CCHC(C)O* on Ru(10-11) by rev-vdW-DF2 -> closest C(ads)–Ru(surf) contact 2.08 Å, longest carbon-carbon bond length in the adsorbate 1.52 Å, d_C–H of the adsorbed species 1.10 Å, d_C–O of the adsorbed species 1.22 Å